Computed values

At the SG4 level, PbGe3C2 (space group P3m1) shows a formation energy of 0.83 eV per atom. According to HSE06, HfMoW2Si4 (space group Pmmm) (remark: doubtful: it includes the strain energy of another functional's geometry) has a formation energy of 0.02 eV per atom. At the SCAN+rVV10 level, Cu3ZnAl2 (space group Immm) (remark: doubtful: it includes the strain energy of another functional's geometry) shows a formation energy of -0.26 eV per atom. At the PBEsol level, HfInS2 (space group R-3m) shows a formation energy of -1.18 eV per atom. At the HSE06 level, Rb3TaSeTe3 (space group Cmc2_1) (ordered, space group Cm, 40% unlike pairs) shows a formation energy of -1.00 eV per atom. According to rVV10, C20H16Cl4Cu4N4 (space group P-1) has a formation energy of -0.17 eV per atom. At the PET-MAD-S 1.6 (machine-learned potential) level, Ti6CuP2 (space group P-62m) shows a formation energy of -0.77 eV per atom. At the r²SCAN level, Mo7Co (space group R-3m) (remark: not the ground state) shows a formation energy of 0.09 eV per atom. According to r²SCAN, NbSbO5 (space group P4/nmm) has a formation energy of -2.08 eV per atom. According to PET-OMat-S (machine-learned potential), AgCuCd4 (space group C2/m) has a formation energy of 0.01 eV per atom. According to GAM, LaSi3 (space group Pm-3m) has a formation energy of -0.24 eV per atom. At the PBEsol level, RhRu7 (space group Fm-3m) shows a formation energy of 0.10 eV per atom. According to r²SCAN+D3(BJ), C4H20B4Cl2P2O6 (space group P-1) has a formation energy of -0.79 eV per atom. At the HSE06 level, Be2SnGePAs3 (space group P1) shows a formation energy of -0.27 eV per atom. At the OFR2 level, Ga4NAsSb2 (space group P3m1) (remark: doubtful: it includes the strain energy of another functional's geometry) shows a formation energy of 0.00 eV per atom. At the HSE06 level, Ti5Mo (space group P-3m1) shows a formation energy of 0.10 eV per atom. According to r²SCAN, infinite-layer YNiO2 (remark: doubtful) has a formation energy of -2.43 eV per atom. At the PBEsol level, Cu3RuF7 (space group Cm) shows a formation energy of -1.26 eV per atom. At the PBEsol level, Ta6FeP2 (space group P-62m) shows a formation energy of -0.53 eV per atom. At the r²SCAN level, AgNi2AlTe4 (space group I-42m) shows a formation energy of -0.18 eV per atom. According to PBEsol, LaIn3 (space group Pm-3m) has a formation energy of -0.52 eV per atom. Experiment gives LaIn3 (Pm-3m) a formation enthalpy of -49.94 kcal/mol (AuCu3 type, 298 K, DTA). According to LDA, Zr3TiSb4 (space group P-3m1) (remark: doubtful: it includes the strain energy of another functional's geometry) has a formation energy of -0.67 eV per atom. At the RPA@r²SCAN level, ScCo2Ga2 (space group I4/mmm) shows a formation energy of -0.30 eV per atom. At the vdW-DF-cx level, HfSTe (space group F-43m) shows a formation energy of -1.31 eV per atom.